DFT results

Within SevenNet-l3i5 (machine-learned potential), MgLaCo2P2 (P-3m1) is found to have a formation energy of -0.8 eV/atom.

Within r2SCAN+SOC, BaYZn4 (Immm) is found to have a formation energy of -0.3 eV/atom.

Ba2CaSbBr2Cl (P4/mmm) was studied in r²SCAN, where its formation energy equals -2.1 eV/atom.

Na2Be2PAs (P-6m2) was studied in PBEsol, where its formation energy equals -0.4 eV/atom.

InAsS4 (I-4) was studied in PET-MAD-S 1.6+D3(BJ) (machine-learned potential), where its formation energy equals -0.4 eV/atom.

CuHg2InTeS3 (P1) was studied in HSE06, where its formation energy equals -0.4 eV/atom.

Gd3KNa2S6 (C2/m) was studied in r²SCAN, where its formation energy equals -2.1 eV/atom.

Within SevenNet-l3i5+D3(BJ) (machine-learned potential), Ta2Se5 (C2/c) is found to have a formation energy of -0.5 eV/atom.

VW2MoSi8 (Cmmm) was studied in PET-OMat-S (machine-learned potential), where its formation energy equals -0.4 eV/atom.

TiNb2Ru5Al2 (P4/mmm) was studied in HSE06, where its formation energy equals -0.8 eV/atom.

Within RPA@r2SCAN, ScCoC2 (Amm2) is found to have a formation energy of -0.3 eV/atom.

Mo3Rh2Pt (P3m1) was studied in LDA, where its formation energy equals 0.0 eV/atom.

ZnMoO4 (zinc molybdate) (I41/a) was studied in LAK (remark: doubtful: it includes the strain energy of another functional's geometry), where its formation energy equals -2.1 eV/atom. Measurements on ZnMoO4 (P-1) find a formation enthalpy of -1139.7 kJ/mol.

Within HSE06, Al4InNPAs3 (Cm) is found to have a formation energy of -0.6 eV/atom.

CuGaAl2 (Cmcm) was studied in HSE06, where its formation energy equals 0.0 eV/atom.

LiCu2AsS4 (I-42m) was studied in PBEsol, where its formation energy equals -0.4 eV/atom.